Q: What does r2SCAN give for an O atom (bonded to 1 In, 2 Ga and 1 Zn; 3.43 Å from the defect) at an O vacancy (charge 0; the missing O was bonded to 2 In and 2 Ga; nearest metals Ga at 1.6 Å, In at 2.0 Å, In at 2.2 Å, Ga at 2.2 Å and Zn at 3.5 Å) in amorphous mixed oxide of indium, gallium and zinc in the atomic proportions 2:3:1 (remark: not checked against measurements; a learned potential made the glass; with the core hole its sign may differ)?
A: The initial-state O 1s core-level shift (CLS) from the mean O binding energy in the defect-free film is 0.23 eV and the initial-state O 1s core-level binding energy shift relative to the same atom in the defect-free structure is -0.05 eV.

Q: What does PBEsol on HSE06 geometries give for Co_La in hexagonal La2O3 (P-3m1, #164) (Q = -2, S = 1, ~C1)?
A: The total spin population on the Co atoms is 1.89 electrons, the total spin population on the La atoms is -0.04 electrons and the total spin population on the O atoms is 0.15 electrons.

Task: estimate the ωB97M-V result for the gas-phase reaction Mo(thd)3 + NH3 → Mo(NH2)(thd)2 + Hthd (thd: 2,2,6,6-tetramethyl-3,5-heptanedionato) (remark: not checked against measurements; a lower saddle may have been missed; the barrier from the reactants' complex may be much higher).
Answer: one-step activation enthalpy at 298 K relative to the separated reactants 189.7 kJ mol⁻¹, single-step Gibbs energy of the transition state relative to separated reactants at 298 K and 1 bar 247 kJ mol⁻¹, single-step Gibbs energy of the transition state relative to separated reactants at 500 K and 1 bar 285 kJ mol⁻¹, single-step Gibbs energy of the transition state relative to separated reactants at 700 K and 1 bar 323 kJ mol⁻¹ and S(TS) − ΣS(separated reactants) at 298 K and 1 bar, one step -192 J/(mol K)

Task: estimate the optB88-vdW on rev-vdW-DF2 geometries result for an ordered monolayer of the amine C6H7N (R-NH2 → RNH2*, R = phenyl) on clean θ-TaN(0001) (Ta-terminated) (remark: this kind of calculation missed its lab check; at one density or more, a ring has leant over, and binds through its carbons).
Answer: energetically most favorable coverage on a per-molecule basis (out of 3.36, 3.84 and 4.48) 3.36 molecules/nm²

Q: What does rev-vdW-DF2//r2SCAN+rVV10 give for the reaction Si-H* + TaCl5 → Si-Cl* + TaHCl4 (ligand's swap with surface hydrogen) on Si(100)-(2×1), with one H on each dimer atom (1.18 nm² cell) (remark: not checked against measurements)?
A: The E_ads before reaction (negative = bound) is -0.77 eV, the overall reaction energy ΔE (isolated reactants → isolated products) is 0.34 eV, the energy of reaction with all products still adsorbed, relative to the isolated reactants is -0.09 eV and the desorption energy of the gaseous byproduct is 0.43 eV.

Q: What does rev-vdW-DF2 give for adsorbed PH on Rh(100)?
A: The net atoms-in-molecules (AIM) charge of the adsorbate is 0.09 e, the change in work function due to adsorption of one adsorbate per 1.16 nm² is -0.15 eV and the wavenumber of the stiffest harmonic adsorbate mode is 2252 cm-1.

Task: estimate the PBEsol on rescaled r2SCAN geometries result for the I–vacancy complex in cubic Al (Fm-3m, #225) (remark: not checked against measurements; the small cell strains the interstitial, raising its energy).
Answer: base-10 logarithm of the number of vacancies per host atom needed to bind half of the iodine atoms at 100 °C -47.6, base-10 logarithm of the number of vacancies per host atom needed to bind half of the iodine atoms at 400 °C -25.9 and base-10 logarithm of the number of vacancies per host atom needed to bind half of the iodine atoms at 800 °C -15.8

Q: What does r2SCAN+rVV10 give for the band of the Al-N stretch of NH2 bonded to Al (mixed with the rock of NH2 bonded to Al; motion of the slab's own bonds; 5 modes per cell) at the reacting site after the step N-H* + MoO2Cl2 → N-MoO2Cl* + HCl on AlN(10-10) surface with each top-layer Al capped by one NH2 and each top-layer N by one H (0.9 nm² supercell) (remark: the product may have lower forms)?
A: The average bond length for the stretching mode is 1.822 Å, the Cartesian IFC between the bonded atoms in the bond direction is 16.0 eV/Å² and the assigned motion's contribution to the vibrational band is 63 %.

Task: estimate the r2SCAN+rVV10//rev-vdW-DF2 result for HCOOH on O-precovered Ru(10-15) (8.9 O/nm²) (1.35 nm² surface supercell) (remark: the same calculation in rev-vdW-DF2 missed its lab check on clean surfaces; an adsorbed state may be short-lived; the search may have missed a lower arrangement of the layer).
Answer: change in adsorption energy relative to the clean surface (positive = weaker binding) 0.41 eV

Q: What does r2SCAN on HSE06 geometries give for In_Ga–Be_Ga in wurtzite GaN (P6_3mc, #186) (charge 0, spin 1/2, about C1 symmetry, nucleus: Be with 3 N at 1.68 to 1.72 Å, part of the defect, 2.67 Å from the atom with the most spin)?
A: The A_iso(⁹Be) is 1.47 MHz, the axial component b of the beryllium-9 hyperfine tensor (A∥ = A_iso + 2b) is -0.44 MHz, the quadrupole interaction constant eQV_zz/h for ⁹Be is 2.03 MHz and the net spin within the atom's Voronoi cell is 0.001 electrons.

Task: estimate the ωB97M-V/SMD//B3LYP-D4 result for the acid hydrolysis of the Si–F bond in Si(SiH3)3–F (a cluster model of halogen-etched silicon) by H3O⁺ in aqueous solution (2 extra explicit H2O, [etchant] = 1 M, direct route, no adduct) (remark: this method missed its lab check; probably too high, as the hydronium must stay beside the bond).
Answer: electronic energy ΔE of the prereaction complex referenced to the free reactants -20.1 kJ mol⁻¹, ΔEel of the TS relative to the separated reactants, concerted Si-O formation, Si-F breaking and H transfer 26.4 kJ mol⁻¹ and electronic energy change from the isolated reactants to the product complex 13.8 kJ mol⁻¹

Q: What does LC-ωPBE-D3(BJ)/SMD//B3LYP-D4 give for the cleavage of the Si–O bond in the cluster model Si(NH2)2(OH)–OSiH3 of silicon oxynitride by HF with H3PO4 in water (associative route in 1 M pre-associated etchant with 3 extra explicit solvent waters, an alternative to the lowest-lying route located) (remark: this method missed its lab check)?
A: The ΔG‡ at 25 °C (maximum rise in G from the reactants or any prior minimum) is 70.6 kJ mol⁻¹.

Task: estimate the r2SCAN on r2SCAN+rVV10 geometries result for the reaction In-O + NH3 → In-NH2 + H-O of one molecule with one In-O bond in amorphous InGaZnO4 (at one 2.27 Å bond picked for a low product, with the attacked In bonded to 5 O, and the leaving O to 1 Ga, 2 Zn and 1 In at angles of 90°, 95° and 118° to the bond) (remark: barely checked against measurements; a learned potential made the glass; other bonds change too; probably about 0.2 eV too low, to judge by coupled cluster on molecules; the search is unsure in glasses with a metal; includes the molecule's move from another atom, where it may react more easily; the attacked bond doesn't fully break).
Answer: energy barrier relative to the most stable pre-reaction complex at the bond 1.93 eV

Q: What does detailed balance with unit sticking on RPBE//rev-vdW-DF2 give for CH2CHNCCH2/CoSi2(110) with mixed Co/Si termination (remark: the same calculation in rev-vdW-DF2 missed its lab check on binding energies; the surface itself rearranges)?
A: The base-10 logarithm of the desorption rate constant in s⁻¹ at 200 °C is 4.7, the base-10 logarithm of the desorption rate constant in s⁻¹ at 300 °C is 7.5 and the base-10 logarithm of the desorption rate constant in s⁻¹ at 400 °C is 9.4.

Task: estimate the DD-PBE0 on HSE06 geometries result for Va_O–Ge_Y in cubic Y2O3 (charge 0, spin 1/2, on the Y site with 6 O at a mean 2.28 Å, about C1 symmetry, nucleus: O with 4 Y at 2.21 to 2.35 Å, 3.86 Å from the atom with the most spin) (remark: this charge is never the stable one).
Answer: isotropic ¹⁷O HFCC -11.6 MHz, A_dip(¹⁷O) (A∥ = A_iso + 2A_dip) -2.73 MHz and net spin within the atom's Voronoi cell 0.039 electrons

Task: estimate the r2SCAN+rVV10 result for Ag_i in α-GeSe (Pnma, #62).
Answer: distance between Ag and its nearest neighbor Ge in the +1 charge state 2.45 Å and distance between Ag and its nearest neighbor Ge in the -1 charge state 2.45 Å